Computed values

Crystal  Symmetry  System  Functional  Remark  Energy relative to the P1 order with 50% unlike pairs [meV/atom]
Cs3FrH4O4  Cm  -  DFT (PBEsol)  -  -0.036
Ni2BrCl3  P1  P1 atomic arrangement with 36% mixed pairs  B3LYP  doubtful: it includes the strain energy of another functional's geometry  -0.725
Ga2MgSe3Te  C2  -  hybrid DFT (HSE06)  -  8.444
In3ZnAsTe4  P1  P1 atomic arrangement with 39% mixed pairs  hybrid DFT (HSE06)  -  8.032
In3ZnAsSe4  P1  P1 atomic arrangement with 44% mixed pairs  DFT (r2SCAN)  -  4.985